DFT results

Cu₂NiPbO₄ in P2/m, at the lattice parameters of Cu₂NiSnO₄ by PET-OMat-S (machine-learned potential) -> lowest optical phonon at the zone centre (negative if imaginary) 56.56 cm⁻¹